DFT results

compound & space group & case & method & remark & result \\
\hline
HfSiO4 & I41/amd & F on O's site next to La on Hf's site, charge -1, spin 1/2, about Cs symmetry, nucleus: O with 1 Si at 1.64 Å and 2 Hf at 2.12 to 2.17 Å, 2.88 Å from the atom with the most spin & DFT-HSE06 & this charge is never the stable one & ¹⁷O Fermi contact term -65.7 MHz; ¹⁷O anisotropic HFCC A_aniso (A∥ = A_iso + 2A_aniso) -7.64 MHz; ¹⁷O quadrupolar coupling constant CQ -2.70 MHz; electric field gradient asymmetry parameter 0.74; local spin population from Voronoi analysis 0.068 electrons; s-orbital spin population in the atom's PAW sphere 0.007 electrons \\
AgCl(100) & - & reaction Ag* + Cl* + CH3OH(g) → Ag(OCH3)* + HCl(g) at a top Ag atom (originally bonded to 4 Cl), 1.81 nm² cell & ωB97M-V//r2SCAN+rVV10 & not checked against measurements; the whole slab distorted, so it may not be the real surface & energy change on ligand uptake 1.60 eV \\
reaction RhF6* → RhF5* + F* on Si-terminated MnP-type RhSi(011) (axes b < a < c) precovered with 7.6 CH3 per nm² & - & 1.58 nm² cell & harmonic transition-state theory on optB88-vdW//rev-vdW-DF2 & the same calculation in rev-vdW-DF2 missed its lab check on clean surfaces' barriers; the layer rearranges into a higher form than its reference, and a lower one may exist; the search may have missed a lower arrangement of the layer; any barrier to entering the layer is left out; may be too fast, as any rise to the separated fragments isn't counted & log10 of the unblocked reaction probability per gas-surface encounter at 300 °C (no blocking by the layer) 0.0 \\
hexagonal GaN & - & Rh_i, charge +1, spin 1, about C3v symmetry, nucleus: Ga with 4 N at 1.92 to 1.94 Å, 4.12 Å from the atom with the most spin, mean of 3 alike & DD-PBE0 on HSE06 geometries & the isotropic part lacks core polarization & gallium-69 contact hyperfine constant 83.1 MHz; b(⁶⁹Ga) (axial hf term, A∥ = a + 2b) 5.30 MHz \\
Si(100)-(2×1), with one F on each dimer atom & - & one impact of a neutral 25 eV F atom, incident along the normal, on a line that passes 1.31 Å from Si 2.5 Å below the top and 0.63 Å from Si 3.9 Å below the top, slab at 0 K, depths below the host's highest atom, negative above it & r2SCAN molecular dynamics & one trajectory, not a mean & distance from the projectile to the nearest atom at 542.8 fs 1.70 Å \\
aqueous acid attack by H3O⁺ on cluster-modeled SiGe (SiH2(OH)-GeH3) with hydrolytic Si-Ge bond rupture & - & 3 further explicit waters, etchant at 1 mol/L, direct path with no adduct & r2SCAN-D4/SMD//B3LYP-D4 & this method missed its lab check; in ωB97M-V/SMD it lies below a neighboring minimum, so is no barrier from that side; probably too high, as the hydronium must stay beside the bond & Gibbs free energy change from the isolated reactants to the second transition state (involving 2 H transfers) at 25 °C 89.7 kJ/mol \\
W2C & P-31m, No. 162 & beryllium impurity atoms dissolved, rich limits set by the pure elements or spontaneous vacancies, ignoring other compounds & RPBE on r2SCAN geometries & the same calculation in r2SCAN missed its lab check & activation energy for W-vacancy-mediated diffusion at equilibrium under W-rich conditions, referenced to the most stable site 3.69 eV; Q (V_W mechanism, equilibrium, C-rich, from the most stable site) 3.64 eV \\
the reaction Cu(P(CH3)3)* → Cu* + P(CH3)3* on Al/Cu-terminated θ-CuAl2(101) & - & - & rev-vdW-DF2 & this method missed its lab check & intrinsic activation energy of the surface step, from the adsorbed reactant 0.69 eV \\